First-principles data

Zr₁₂BeCa₇O₃₂ in No. 8 was studied in r2SCAN, where its calculated density equals 4.24 g/cm³, its signed distance to the hull of all other phases (positive above) equals 107 meV per atom and its E_coh per atom equals 6.92 eV per atom. Within r2SCAN, BiMg₃Sb in No. 156 is found to have a magnetic moment of 0.00 μB/atom. cubic Y₂O₃ in No. 206 was studied in r2SCAN, where its magnetic moment equals 0.00 μB/atom. BiInSe3 in R3m was studied in r2SCAN+rVV10, where its formation energy from the elements equals -0.55 eV per atom. Ba₂S₃ in No. 109 was studied in r2SCAN+rVV10, where its effective static dielectric constant seen by a point charge equals 12.7. Within HSE06, BaMgO2 in P3121 is found to have a calculated VBM–CBM gap of 4.71 eV. Within PBEsol, Hf₄SiC₂ in No. 63 is found to have a bulk modulus of 186 GPa. Within r2SCAN, a (311)-oriented Hg₂₇S₂₆Cl surface in No. 216 is found to have a surface energy γ of 0.33 J/m². Ga5As3Te3 in Pmm2 was studied in QSGW, where its minimum direct band gap (QSGW) equals 0.79 eV. Pt₂Mg₁₃ in No. 2 (compare: mixture) was studied in PBEsol against the same mixture relaxed again, where its PBEsol energy relative to the mixture of competing phases equals 38 meV per atom. Zn₃₂O₁₆TeS₁₅ in No. 82 was studied in r2SCANh, where its magnetic moment equals 0.00 μB/atom. Fe₉Zr₂Hf in No. 156 was studied in r2SCAN, where its magnetic moment equals 1.59 μB/atom.